At the revPBE level, Co₃NiB₂ in #42 shows a density of states within about 0.4 eV of the Fermi level of 1.049 states/eV per atom, a spin polarisation near the Fermi level of -43.32 % and a largest spin moment on one atom of 0.840 μB. According to DFT (PBEsol), the (0001) surface of BaPb₃ in #166 (5.7 Å thick film) has a surface energy of 0.40 J/m2. At the DFT (PBEsol) level, a neutral O-site vacancy (V_O) in cubic perovskite SrTiO₃ (vs. pure elements, 35 atoms/cell) shows a formation energy of 5.17 eV. According to DFT-LDA, a (100) thin film of Y₂Ni₂Ge (thickness ≈ 8 Å, indices referred to the ordered cell) has a density of states within about 0.2 eV of the Fermi level of 0.724 states/eV per atom. According to DFT (PBE), BiPd in P63/mmc has a calculated band gap of 0.00 eV. In the lab, BiPd (orthorhombic, Cmc21) shows a band gap of 0 eV (a metal, no gap). At the DFT (PBEsol) level, Zr2CoNi3Si4 in C222 shows a formation energy of -0.89 eV/atom. According to r²SCAN+rVV10, MoIr in #166 (remark: doubtful: it includes the strain energy of another functional's geometry) has a formation energy of -0.10 eV/atom. At the PET-OMat-S (machine-learned potential) level, a neutral Si vacancy in ZnSiH6 in Imma (32-atom cell, from the pure elements) shows a formation energy of -0.37 eV. At the DFT (PBEsol) level, a Cd dopant on an Al site (Cd_Al) (site 2 of 2) in InAlN₂ in #156 (1 in every 8 substituted) (remark: doubtful: the moment doesn't fit the electron count, so bands are partly filled on this k-mesh) shows a net spin moment of the cell of 0.664 μB and a largest spin moment on one atom of 0.144 μB. According to PET-OMAD-S (machine-learned potential), the (110) surface of HfTaC₂ in #123 (4.5 Å thick film) has a surface energy of 1.84 J/m2. According to HSE03, GeSiN₂O in #4 has a calculated widest gap near the Fermi level of 5.157 eV and a calculated gap between filled and empty levels of 5.157 eV. At the DFT (PBE) level, the (0001) surface of W₄Cr in #166 (4.5 Å thick film) shows a mean distance to the nearest neighbour of 2.480 Å, a distance between the film's outermost nuclei of 3.238 Å and a shortest distance between two atoms of 2.429 Å. At the SevenNet-0 (machine-learned potential) level, Zn2CdSb2P4 in P-42m shows a formation energy of 0.15 eV/atom. At the BLYP+D3 level, a neutral Ga-on-Al antisite (Ga_Al) in Ga₃AlO₆ in #8 (vs. pure elements, 40 atoms/cell) (remark: doubtful: it includes the strain energy of another functional's geometry) shows a formation energy of 3.78 eV. According to r2SCAN meta-GGA, Ti₃SeS₂ in #187 has a density of states within about 0.4 eV of the Fermi level of 0.296 states/eV per atom. According to DFT (PBEsol), the (100) surface of YPt2Si2 in P4/nmm (6.3 Å film) has a density of states within about 0.2 eV of the Fermi level of 0.716 states/eV per atom. According to DFT-LDA, a neutral Si-site vacancy (V_Si) (site 2 of 6) in SiGe in #156 (supercell size: 48 atoms) (remark: doubtful: the moment doesn't fit the electron count, so bands are partly filled on this k-mesh) has a net spin moment of the cell of 0.636 μB and a largest spin moment on one atom of 0.049 μB. At the DFT (PBEsol) level, a neutral Ge vacancy in SnGeO4 in Cmmm (24-atom cell) shows a mean outward shift of the defect site's first shell of neighbours of 0.143 Å and a largest shift of a host atom of 0.244 Å. According to HSE06 hybrid DFT, the (100) surface of YScN2 in P4/nmm (6.7 Å film) has an electron affinity of 1.87 eV. At the DFT (PBEsol) level, the (11-20) surface of CuZnSe₂ in #160 (7.8 Å thick film) shows a surface energy of 0.48 J/m2. According to r²SCAN+rVV10, the (001) surface of RbSO₂F in #11 (6.8 Å thick film) has a calculated band gap of 4.89 eV. At the DFT (PBEsol) level, a neutral O-site vacancy (V_O) (site 1 of 6) in In₂GaAlO₆ in #8 (vs. pure elements, 30 atoms/cell) shows a formation energy of 4.25 eV. According to PBE+D3(BJ), tetragonal BaSnF₄ has a calculated smallest direct gap of 3.568 eV. According to PW91, a neutral Au vacancy in Ca2AuAgSb4 in P-4m2 (32-atom cell) has a density of states within about 0.4 eV of the Fermi level of 0.502 states/eV per atom.